Calculated properties

Calculations on orthorhombic Au2In3Al (Cmmm) with PET-OMat-S (machine-learned potential) yield a frequency of the lowest Γ-point optical mode (negative values denote imaginary frequencies) of 30.51 1/cm. Calculations on tetragonal ZrAl (P4/mmm) (+1.6% uniaxial strain along [001], other dimensions held) with revTPSS yield a density of states within about 0.2 eV of the Fermi energy of 0.747 states/eV per atom, a Fermi-surface average of v_F of 4.887 10⁵ m/s, a strain energy of 2.426 meV per atom and a uniaxial normal stress (compression negative) of 2.415 GPa.